DFT results

Calculations on Cd2GaTaAs4 (Pmm2) with r²SCAN yield a Debye temperature (elastic) of 194.0 K.